Simulation summary

Task: estimate the binary-encounter-Bethe (BEB) theory on Hartree-Fock orbitals with an ωB97M-V threshold result for gaseous WO2(NH2) (name: amidodioxotungsten) (remark: not checked against measurements; Hartree-Fock's electronic state may differ from DFT's).
Answer: peak electron-impact total ionization cross section (TICS) 8.96 Å² and energy of the electron-impact ionisation cross-section maximum 89 eV

Task: estimate the binary-encounter-Bethe (BEB) theory on Hartree-Fock orbitals with an ωB97M-V threshold result for gaseous MnO(OH)2 (name: dihydroxooxomanganese) (remark: not checked against measurements; its ionization threshold is unsure; Hartree-Fock's electronic state may differ from DFT's).
Answer: peak electron-impact total ionization cross section (TICS) 7.40 Å² and energy of the electron-impact ionisation cross-section maximum 105 eV